First-principles data

| compound | space group | system | method | remark | specific surface energy [J m-2] |
|---|---|---|---|---|---|
| intermetallic MoPt2 | Immm, orthorhombic | (001)-oriented surface, 4.1 Å thick | PET-OMAD-S (machine-learned potential) | - | 2.63 |
| AgBiAsI | P3m1, trigonal | (11-20)-oriented surface, 4.3 Å thick | WC | doubtful: it includes the strain energy of another functional's geometry | 0.36 |
| Sc2InGaO6 | P-3m1 | (10-10) surface, 8.7 Å film | GGA-PBEsol | - | 0.91 |
| Pb3S2Se | P-3m1 | (11-20) surface, 6.3 Å film | LAK | doubtful: it includes the strain energy of another functional's geometry | 0.57 |